single F atom inserted into amorphous Ru72B28, mean across supercells by r2SCAN meta-GGA (remark: not checked against measurements; a most stable site has a host atom moved to another place, and a lower one may have been missed; a site's energy may be too low, if the glass itself settled; a learned potential made the glass) -> ZPE contribution to the solution energy at the most stable site, referenced to F2 molecules in the gas phase 0.02 eV, ZPVE correction to the diffusion activation energy 0.00 eV